Computed values

We ran r²SCAN+U on YAgCr₂O₈ [I4̄] and found that its four-phonon scattering fraction for heat-carrying modes at room temperature from the Boltzmann transport equation with r2SCAN+U is 10.6 %. We ran r²SCAN+U on Hg₂W₃O₈ [P6₃mc] and found that its four-phonon scattering fraction for heat-carrying modes at room temperature from the Boltzmann transport equation with r2SCAN+U is 11.8 %. We ran r²SCAN+U+rVV10 on CaCo₂O₄ [I4₁/a] and found that its four-phonon scattering fraction for heat-carrying modes at room temperature from the Boltzmann transport equation with r2SCAN+U is 4.8 %, its r2SCAN+U BTE phonon MFP at 50% thermal conductivity accumulation at room temperature is 21.3 nm and its relative increase in lattice thermal conductivity κ_lat without isotope scattering at room temperature, from r2SCAN+U with van der Waals corrections is 0.22 %. When CaAg2O4 [I41/a] is calculated with r²SCAN+U, the four-phonon scattering fraction for heat-carrying modes at room temperature from the Boltzmann transport equation with r2SCAN+U is 4.0 % and the enhancement of lattice thermal conductivity by isotopic purification at room temperature (r2SCAN+U) is 0.8 %. When O'3-sodium nickel oxide [C2/m] (temperature: 300, grain: 1) is calculated with r²SCAN+U, the four-phonon scattering fraction for heat-carrying modes at room temperature from the Boltzmann transport equation with r2SCAN+U is 8.0 % and the r2SCAN+U BTE phonon MFP at 50% thermal conductivity accumulation at room temperature is 18.7 nm. We ran r²SCAN+U on Rb₃CuO₂ [P2₁/c] and found that its four-phonon scattering fraction for heat-carrying modes at room temperature from the Boltzmann transport equation with r2SCAN+U is 18.2 %. When double perovskite Ba₂NiMoO₆ (temperature: 300, grain: 50) is calculated with r²SCAN+U, the four-phonon scattering fraction for heat-carrying modes at room temperature from the Boltzmann transport equation with r2SCAN+U is 7.2 %, the r2SCAN+U BTE phonon MFP at 50% thermal conductivity accumulation at room temperature is 31.9 nm and the fraction of bulk lattice thermal conductivity retained at a grain size of 50 nm (300 K, r2SCAN+U) is 58.2 %. When spinel zinc cobaltite is calculated with r²SCAN+U, the four-phonon scattering fraction for heat-carrying modes at room temperature from the Boltzmann transport equation with r2SCAN+U is 3.6 % and the enhancement of lattice thermal conductivity by isotopic purification at room temperature (r2SCAN+U) is 4.29 %. When ZnNi₄O₅ [C2/m] (temperature: 300, grain: 1) is calculated with r²SCAN+U, the four-phonon scattering fraction for heat-carrying modes at room temperature from the Boltzmann transport equation with r2SCAN+U is 7.8 % and the r2SCAN+U BTE phonon MFP at 50% thermal conductivity accumulation at room temperature is 123.4 nm. We ran r²SCAN+U on NiAu₂GeO₄ [P2/c] (temperature: 300) and found that its four-phonon scattering fraction for heat-carrying modes at room temperature from the Boltzmann transport equation with r2SCAN+U is 12.4 % and its r2SCAN+U BTE phonon MFP at 50% thermal conductivity accumulation at room temperature is 56.0 nm. We ran r²SCAN+U on CuNiMnO₄ [P4₃22] (temperature: 300, grain: 20) and found that its four-phonon scattering fraction for heat-carrying modes at room temperature from the Boltzmann transport equation with r2SCAN+U is 5.8 % and its r2SCAN+U BTE phonon MFP at 50% thermal conductivity accumulation at room temperature is 41.2 nm. When Al₂VO₅ [C2/c] (temperature: 300) is calculated with r²SCAN+U, the four-phonon scattering fraction for heat-carrying modes at room temperature from the Boltzmann transport equation with r2SCAN+U is 4.1 % and the r2SCAN+U BTE phonon MFP at 50% thermal conductivity accumulation at room temperature is 44.1 nm.